{"formula": "CaMo2O4", "sg": "Imma", "case": "W substituting for Mo, 1 in 8", "xc": "r²SCAN", "M_tot per cell [μ_B]": 0.000, "maximum local spin moment [μ_B]": 1.749}